Simulation summary

[HSE06+D3] Mg3Ge2O5(OH)4 [P31m]: ΔEf = -1.98 eV/atom
[r2SCAN+rVV10] AsF5 [I4/m]: bulk modulus B = 28 GPa
[DFT (r2SCAN)] WFe2 [P63/mmc], (11-21) surface: surface energy σ = 2.98 J/m²
[r2SCAN+rVV10] InBi2 [C2/m]: bulk modulus B = 42 GPa
[r2SCAN+rVV10] ordered In0.5Ga0.5Sb2 [Cm], without spin polarization: density = 5.97 g/cm^3, cohesive energy per atom = 2.92 eV/atom, total density of states (TDOS) at EF = 0.048 per eV per atom
[DFT (r2SCAN)] Mg2TiS4 [Cmmm]: ΔEf = -1.57 eV/atom
[r2SCAN+rVV10] NbAsO3 [Immm]: magnetic moment = 0.00 Bohr magnetons per atom
[r2SCAN+rVV10] VHBr [Pmmn]: ΔEf = -0.60 eV/atom
[DFT (r2SCAN)] YPt4In [C2/m]: magnetic moment = 0.00 Bohr magnetons per atom
[DFT (r2SCAN)] CaMgCoSnS4 [Cmc21]: magnetic moment = 0.00 Bohr magnetons per atom
[DFT (r2SCAN)] GeS2 [I-42d]: r2SCAN electronic dielectric constant = 4.89
[r2SCANh] PdWO4 [Cmmm]: calculated minimum direct band gap = 0.81 eV, density = 7.26 g/cm^3, E_hull (compound itself excluded from the hull) = 204 meV atom⁻¹
[r2SCAN+rVV10] BiScO2 [P-3]: ΔEf = -2.63 eV/atom
[DFT (r2SCAN)] Li2Ti2VN5 [P-1]: density = 3.56 g/cm^3, E_hull (compound itself excluded from the hull) = 17 meV atom⁻¹, cohesive energy per atom = 5.47 eV/atom
[DFT (r2SCAN)] Mn2ZrO6 [P42/mnm]: energy gain of the most stable altermagnetic configuration over the lowest non-altermagnetic one = -19.6 meV per magnetic atom
[hybrid DFT (HSE06)] Cs2S [P63/mmc]: calculated minimum direct band gap = 3.03 eV